Computed values

According to r2SCAN+D3(BJ)-ATM, the (110) surface of cubic TiCu$_{2}$Ga (#225) (4.2 Å slab) has a WF of 4.4 eV.

According to r2SCAN, the (001) surface of orthorhombic CaCuP$_{2}$ (#63) (12.8 Å slab) (remark: doubtful: the cells may differ in a second way, such as a distortion that only some of them made, so their differences needn't come from the stated change) has an electronic DOS in a window of about ±0.2 eV centered on the Fermi energy of 0.178 states/eV per atom.

At the PBEsol level, an antimony-on-iron substitution in R-phase BFO (1 out of 8) (remark: doubtful: the moment doesn't fit the electron count, so bands are partly filled on this k-mesh) shows a total spin moment m$_{s}$ of the cell of 4.1 Bohr magnetons and a maximum local spin moment of 3.490 Bohr magnetons.

At the PBEsol level, cubic Sc$_{6}$Ge$_{2}$N (#225) shows a formation energy per atom of -0.9 eV per atom.

According to BLYP, Mn substituting for Ru in RuIr2Cu2Al4 (C2) (1 in 4) (remark: doubtful: it includes the strain energy of another functional's geometry) has a substitution energy of -0.7 eV.

At the rVV10 level, a neutral Li interstitial in MgCuSb (Cmc21) (24-atom cell, from the pure elements) (remark: doubtful: it includes the strain energy of another functional's geometry) shows a formation energy of 0.4 eV.

According to LDA, a carbon-on-boron substitution in AlB2-type plutonium diboride (1 out of 24) (remark: not the ground state) has an electronic DOS in a window of about ±0.4 eV centered on the Fermi energy of 1.635 states/eV per atom, a spin polarisation in the vicinity of the Fermi level of 65.67 %, a total spin moment m$_{s}$ of the cell of 45.11 Bohr magnetons and a maximum local spin moment of 3.534 Bohr magnetons.

According to LDA, monoclinic Sc$_{3}$AsTe (#11) (remark: doubtful: it includes the strain energy of another functional's geometry) has a formation energy per atom of -1.1 eV per atom.